DFT results

crystal, symmetry, theory, remark, result
HfPb2GeO8, Imm2, DFT-LDA, doubtful: the gap is so narrow that the bands may be inverted, hole mass (harmonic mean over directions) 1.614 m_e
SrGaPO, P3m1, PBEsol+D3, -, hole mass (harmonic mean over directions) 0.256 m_e
RbMgAuSe2, Cmme, SOGGA, doubtful, hole mass (harmonic mean over directions) 0.521 m_e
NaBeAs, P4/nmm, DFT (PBEsol), -, hole mass (harmonic mean over directions) 0.267 m_e; shear modulus (Hill average) 32.41 GPa; Young's modulus (Hill average) 79.42 GPa; elastic constant C11 121.3 GPa; elastic constant C12 20.31 GPa
BeAgAuGeS4, I-4, DFT (PBEsol), doubtful: the gap is so narrow that the bands may be inverted, hole mass (harmonic mean over directions) 0.189 m_e
Sn2GeSiO8, C2/m, DFT (PBEsol), -, hole mass (harmonic mean over directions) 1.360 m_e; shear modulus (Hill average) 116.3 GPa; Young's modulus (Hill average) 297.6 GPa; Poisson's ratio (Hill average) 0.279; longitudinal speed of sound in a polycrystal 7.811 km/s
GaBP2, P-4m2, rSCAN, -, hole mass (harmonic mean over directions) 0.244 m_e
MgBeSn2P2As2, P1, r2SCAN meta-GGA, -, hole mass (harmonic mean over directions) 0.249 m_e; highest zone-centre vibration of the computed cell 519.7 cm⁻¹; energy of mixing from BeSnPAs and MgSnPAs in the Cc structure 25.04 meV/atom